cubic indium(III) oxide, In-site Co, charge -1, spin 3/2, on the In site with 6 O at a mean 2.19 Å, about C2 symmetry, nucleus: In with 6 O at 2.16 to 2.21 Å, 3.78 Å from the atom with the most spin, mean of 2 alike; r2SCAN on HSE06 geometries (remark: rough, as it's sensitive to the k-mesh; the isotropic part lacks core polarization); isotropic hyperfine coupling constant a_iso for ¹¹⁵In: 10.9 MHz; anisotropic ¹¹⁵In hyperfine interaction constant b (A∥ = a + 2b): 0.61 MHz
zinc-blende indium(III) phosphide in F-43m, In-site Au, charge +1, spin 3/2, about Td symmetry, nucleus: In with 4 P at 2.55 to 2.59 Å, 4.14 Å from the atom with the most spin, mean of 12 alike; HSE06 (remark: the ground state is unsure; the isotropic part lacks core polarization); isotropic hyperfine coupling constant a_iso for ¹¹⁵In: -20.1 MHz; anisotropic ¹¹⁵In hyperfine interaction constant b (A∥ = a + 2b): 3.08 MHz